Calculated properties

| compound | symmetry | case | theory | energy of formation [eV/atom] |
|---|---|---|---|---|
| Li2NiMn(PO4)2 | P21/m | - | r²SCAN+U | -2.39 |
| LaMgNiN3 | P4mm | - | r²SCAN | -0.67 |
| PbAu2O5 | Imma | - | r²SCAN+rVV10 | -0.37 |
| Cu13Si12O12 | C222 | no spin | r²SCAN | -1.39 |
| In2Ge2Te5 | Pm | - | r²SCAN+rVV10 | -0.18 |
| Y2Si3O3N4 | P-421m | - | r²SCAN | -2.34 |
| ScMoO2 | P-1 | - | r²SCAN | -2.71 |
| Si2BAs | Pna21 | - | r²SCAN | -0.09 |
| ordered Ga0.5Al1.5O3 | R-3 | - | r²SCAN | -2.99 |
| CuBe4N3 | R-3m | - | r²SCAN | -0.92 |
| Bi3OsO7 | P21 | - | r²SCAN | -1.25 |
| Zr5TiN2 | Pmma | - | r²SCAN | -1.05 |
| BaSn2Sb2 | R-3m | - | r²SCAN+rVV10 | -0.54 |
| Co2NiCu3As3 | C2/m | - | r²SCAN+rVV10 | -0.13 |
| ordered GaAs0.75P0.25 | P-43m | - | r²SCAN | -0.47 |
| W4Si3 | P4/nmm | - | r²SCAN | -0.20 |
| Cu3NbO6 | Ia-3 | - | r²SCAN | -1.38 |
| BiCuNi2O6 | Cmmm | - | r²SCAN+U+rVV10 | -1.02 |
| MoGa2As4 | P-6m2 | - | LDA | -0.07 |
| NaBi2SbO6 | P-1 | non-spin-polarized | r²SCAN+rVV10 | -1.53 |
| Lu2Zn2O5 | P2/m | - | r²SCAN | -2.82 |
| Hf2TaC2N | P63mc | - | r²SCAN | -1.27 |
| MnGeS3 | P-4 | - | r²SCAN+rVV10 | -0.68 |
| NbCo2CdP3 | Pm | - | r²SCAN+rVV10 | -0.57 |
| Sc3ZrN | P4/nmm | - | r²SCAN | -0.82 |
| Ru3Bi5 | P-1 | - | r²SCAN+rVV10 | 0.05 |
| Cs5KAsI3 | Pmc21 | no spin | r²SCAN | -1.19 |
| ZrNb2O7 | C2/c | - | r²SCAN+rVV10 | -3.17 |
| Y2Ga4Ge3 | Cm | non-spin-polarized | r²SCAN | -0.51 |
| Co3Ge7 | Im-3m | - | r²SCAN | 0.04 |
| CuFeRh4O8 | F-43m | - | HSE06 | -1.01 |
| CaZrSe3 | C2/m | - | r²SCAN | -1.77 |